Calculated properties

1. Eu₃LaO₁₆V₄ [C222, no. 21]: r²SCAN electron density of states mass 16 m_e, effective density of conduction states at 300 K 1.7e+21 per cm³, distance to the next conduction band of its spin 0.00 eV, distance to the conduction bottom of the other spin 2.71 eV, hole mass 20 m_e, hole density of states mass 9.7 m_e